Computed values

## PdAlO$_{2}$ (R$\bar{3}$m)
SevenNet-0 (machine-learned potential) results
heat of formation: -2.01 eV/atom

## SnPbGeCSi$_{8}$ (P1)
LAK results
remark: doubtful: it includes the strain energy of another functional's geometry
heat of formation: 0.30 eV/atom

## Ga2SSe2 (Cm)
DFT-PBEsol results
heat of formation: -0.59 eV/atom

## Ca$_{2}$MgTe$_{3}$ (P$\bar{3}$m1)
DFT (LDA) results
heat of formation: -1.42 eV/atom